Simulation summary

| Crystal | Symmetry | Case | Functional | Remark | Result |
|---|---|---|---|---|---|
| intermetallic Ti3Mn3Sn2 | P-6m2, No. 187 | - | revTPSS | doubtful | DOS within ~0.2 eV of EF 1.115 states/eV per atom; spin polarization around the Fermi energy -17.34 %; largest on-site spin moment 2.106 Bohr magnetons |
| TiGe | P63/mmc | started as NiAs type | DFT (PBEsol) | - | energy difference ΔE with respect to the P63/mmc phase -306.4 meV per atom |